{"compound": "ScCuSe2", "space_group": "P2/m", "system": "Br substituting for Se (next to 2 Cu and 3 Sc), 6.25% Br", "method": "DFT-PBEsol", "lattice constant a [Å]": 6.259, "lattice constant b [Å]": 3.853, "lattice constant c [Å]": 6.623, "mean distance from the doped site to its 5 nearest neighbours [Å]": 2.958, "change in volume per atom [%]": -0.212}
{"compound": "AlAu2Pd3", "space_group": "Cmmm, #65", "system": "Zn incorporated on the Pd sublattice (Zn_{Pd}) (13-fold site), Zn doping level: 5.56%", "method": "DFT-r2SCAN", "lattice constant a [Å]": 4.125, "lattice constant b [Å]": 12.26, "lattice constant c [Å]": 7.370, "mean distance from the doped site to its 13 nearest neighbours [Å]": 2.865, "change in volume per atom [%]": 0.040}
{"compound": "NbTaSc2O8", "space_group": "C2, #5", "system": "N incorporated on the O sublattice (N_{O}) (site 4 of 4), 1 in every 32 substituted", "method": "DFT-HSE06", "lattice constant a [Å]": 6.792, "lattice constant b [Å]": 10.62, "lattice constant c [Å]": 4.930, "mean distance from the doped site to its nearest neighbour [Å]": 1.953, "change in volume per atom [%]": 0.543}
{"compound": "AuAgCs2Cl2Br4", "space_group": "I4/mmm, #139", "method": "DFT-HSE06", "lattice constant a [Å]": 7.776, "lattice constant c [Å]": 11.56, "density [g/cm³]": 4.566, "mean distance to the nearest neighbour [Å]": 2.724, "shortest distance between two atoms [Å]": 2.376}
{"compound": "NbW2TiSe8", "space_group": "P-6m2, #187", "system": "Sb incorporated on the W sublattice (Sb_{W}), 1 in every 8 substituted", "method": "r²SCAN+rVV10", "lattice constant a [Å]": 3.430, "lattice constant c [Å]": 25.81, "mean distance from the doped site to its 6 nearest neighbours [Å]": 2.684, "change in volume per atom [%]": 2.314}
{"compound": "SnTi3", "space_group": "Pm-3m, #221", "system": "Mg incorporated on the Ti sublattice (Mg_{Ti}), 1 in every 24 substituted", "method": "DFT-r2SCAN", "lattice constant a [Å]": 4.162, "mean distance from the doped site to its 12 nearest neighbours [Å]": 2.978, "change in volume per atom [%]": 0.520}
{"compound": "NiNbTe5", "space_group": "P21/m, #11", "system": "Co incorporated on the Ni sublattice (Co_{Ni}), 1 in every 4 substituted", "method": "r²SCAN+rVV10", "lattice constant a [Å]": 3.673, "lattice constant b [Å]": 15.16, "lattice constant c [Å]": 6.887, "mean distance from the doped site to its 6 nearest neighbours [Å]": 2.540, "change in volume per atom [%]": -0.749}
{"compound": "Rb4Hg2O", "space_group": "C2/m", "method": "DFT-r2SCAN", "lattice constant a [Å]": 17.38, "lattice constant b [Å]": 4.283, "lattice constant c [Å]": 7.267, "density [g/cm³]": 4.660, "mean distance to the nearest neighbour [Å]": 2.801, "β of the conventional cell [°]": 90.77}
{"compound": "Ba5Ga2Sb", "space_group": "Fmmm", "method": "DFT-r2SCAN", "lattice constant a [Å]": 12.36, "lattice constant b [Å]": 12.38, "lattice constant c [Å]": 16.84}
{"compound": "W2Se3Te", "space_group": "Pmm2, #25", "system": "vanadium incorporated on the W sublattice (site 1 of 4), 1 in every 8 substituted", "method": "r²SCAN+rVV10", "lattice constant a [Å]": 3.370, "lattice constant b [Å]": 13.31, "lattice constant c [Å]": 5.829, "mean distance from the doped site to its 6 nearest neighbours [Å]": 2.496, "change in volume per atom [%]": -0.875}
{"compound": "Zn4Cd2SeTe5", "space_group": "P1, #1", "method": "DFT-r2SCAN", "lattice constant a [Å]": 4.366, "lattice constant b [Å]": 7.611, "lattice constant c [Å]": 11.55}
{"compound": "ZnCaO2", "space_group": "Pnma, #62", "method": "DFT-r2SCAN", "lattice constant a [Å]": 5.579, "lattice constant b [Å]": 3.184, "lattice constant c [Å]": 10.71}
{"compound": "yttrium monoaluminate", "space_group": "Pnma, #62", "system": "Ti incorporated on the Al sublattice (Ti_{Al}), 1 in every 8 substituted", "method": "DFT-HSE06", "lattice constant a [Å]": 5.389, "lattice constant b [Å]": 7.381, "lattice constant c [Å]": 5.191, "mean distance from the doped site to its 6 nearest neighbours [Å]": 2.007, "change in volume per atom [%]": 1.938}
{"compound": "EuAl3B4O12", "space_group": "R32", "system": "S substituting for O (site 2 of 3), 1 in 24", "method": "DFT-PBEsol", "lattice constant a [Å]": 9.491, "lattice constant c [Å]": 7.365, "mean distance from the doped site to its nearest neighbour [Å]": 1.787, "change in volume per atom [%]": 3.936}
{"compound": "Ga8Mg3Sr3", "space_group": "C2/m, #12", "system": "Zn incorporated on the Ga sublattice (Zn_{Ga}) (5-fold site), 1 in every 16 substituted", "method": "DFT-r2SCAN", "lattice constant a [Å]": 14.50, "lattice constant b [Å]": 10.03, "lattice constant c [Å]": 4.467, "mean distance from the doped site to its 5 nearest neighbours [Å]": 2.668, "change in volume per atom [%]": -0.148}
{"compound": "ZnNi4U", "space_group": "F-43m, #216", "system": "Cu incorporated on the Ni sublattice (Cu_{Ni}), 1 in every 16 substituted", "method": "DFT-r2SCAN", "lattice constant a [Å]": 6.804, "mean distance from the doped site to its 6 nearest neighbours [Å]": 2.402, "change in volume per atom [%]": 0.525}